Simulation summary

When Mg on the Si site neighboring H at an interstitial site (Mg_{Si}–H_{i}) in 4H-silicon carbide (4H polytype, charge +1, spin 1, on the quasi-cubic site of Si, about Cs symmetry, nucleus: Si with 4 C at 1.87 to 1.89 Å, 1.87 Å from the atom with the most spin, mean of 2 alike) is calculated with DFT-HSE06, the spin density integrated over the atom's Voronoi cell is 0.008 electrons, the s-orbital spin population in the atom's PAW sphere is -0.002 electrons, the p contribution to the site's PAW-sphere spin magnetisation is -0.003 electrons and the Nd↑ − Nd↓ in the atom's PAW sphere is 0.009 electrons. When the gas-phase reaction BiH2Cl → BiH + HCl is calculated with transition-state theory on ωB97M-V (remark: not checked against measurements; the products need a change of spin), the log10 of the high-pressure-limit rate constant in s⁻¹ at 200 °C is -2.4, the log10 of the high-pressure-limit rate constant in s⁻¹ at 300 °C is 0.4 and the log10 of the high-pressure-limit rate constant in s⁻¹ at 400 °C is 2.4. We ran PBEsol + Landauer transport on the Al-doped Σ3 (112)[1-10] symmetric tilt grain boundary of fcc Cu (replacing Cu, 6.39 solute atoms per nm²) (remark: the same calculation in r2SCAN missed its lab check on pure metals' clean boundaries; may not be converged) and found that its solute-induced increase in specific grain boundary resistance is 0.153 fΩ m², its areal resistance is 0.257 fΩ m², its mean electron reflectivity is 22.5 % and its ballistic Landauer conductance per unit area is 0.8750 ×10¹⁵ S/m². When the gas-phase dissociative electron attachment e⁻ + NMe2 → MeN=CH2 + H⁻ (parent molecule: dimethylaminyl radical) is calculated with CCSD(T)//ωB97X-D3(BJ) (remark: not checked against measurements), the thermochemical onset at 0 K is 0.67 eV. When the elementary step SiClOCH(CH2N(CH3)2)(CH3)* → dmap* + SiCl* on NiSi(111) with Ni/Si termination (dmap: 1-dimethylamino-2-propoxide) is calculated with rev-vdW-DF2 (remark: not checked against measurements), the reaction energy relative to isolated adsorbed species, without coadsorbate interactions is -0.53 eV. We ran ωB97M-V without VV10//ωB97X-D3(BJ) on gaseous ScEtCl2 (name: dichloro(ethyl)scandium) and found that its molecular dipole moment is 2.96 D. When GaN (P63mc) with Si on 2.08% of the Ga sites (9.2×10²⁰ cm⁻³) (periodic array of neutral dopants, at the undoped r2SCAN lattice, no spin-orbit coupling) is calculated with HSE06 on r2SCAN geometries (remark: this method missed its lab check), the calculated bandgap shift upon doping, measured between the host-like band edges is -0.090 eV. We ran a collision-limit estimate on CCSD(T)//PBE0-D3(BJ) on the gas-phase reaction SnCl3I → SnCl2I + Cl (remark: not checked against measurements) and found that its log10 of the upper limit to the high-pressure-limit rate constant (s⁻¹) at 200 °C is -19.8, its log10 of the upper limit to the high-pressure-limit rate constant (s⁻¹) at 300 °C is -13.3 and its log10 of the upper limit to the high-pressure-limit rate constant (s⁻¹) at 400 °C is -8.7. When GaAs (F-43m) at 6.25% Ge occupancy of the As site (1.4×10²¹ Ge atoms per cm³) (periodic charge-neutral doping, pristine r2SCAN lattice constants, SOC not included) is calculated with TASK on r2SCAN geometries (remark: not checked against measurements), the Fermi level penetration into the valence band (rigid bands of the pure host, same hole density) is 0.364 eV and the DOS at the Fermi level in the rigid-band approximation (undoped host, same hole density) is 6.1e+21 per eV per cm³. We ran HSE06 (partly with r2SCAN force constants) + T-matrix and Boltzmann transport on N on the O site (NO) in rhombohedral indium gallium zinc oxide (R3m, rhombohedral) (direction-averaged, ordered crystal model, O site in a 3 Ga/1 Zn coordination shell, defect charge q = -1, N_def = 1×10^20 cm^-3, phonon-electron scattering omitted) (remark: the same calculation in r2SCAN missed its lab check on dopants that give free carriers; the defect's scattering is probably a little low; the real, disordered material conducts heat much less well) and found that its lattice thermal conductivity κL at room temperature including only the force-constant perturbation of the defect is 24.4 W/m·K. We ran PBE0-D3(BJ) on gaseous Al(C2H5)3 and found that its permanent dipole moment is 0.00 D, its E_HOMO is -6.91 eV, its calculated HOMO–LUMO separation is 6.45 eV, its ZPVE is 506.6 kJ/mol and its Sm° (T = 298 K) is 437 J/(mol K). We ran r2SCAN+rVV10 on the Ir(111) surface carrying 5.2 adsorbed fluorine atoms per nm², with no termination before adsorption (simulation cell with a 0.76 nm² cross-section parallel to the surface) (remark: from a provisional projection) and found that its bond-averaged F-Ir ICOHP for added F atoms with Ir coordination number 1 is -4.08 eV and its mean F-Ir bond order (ICOBI) for added F bonded to 1 Ir is 0.47.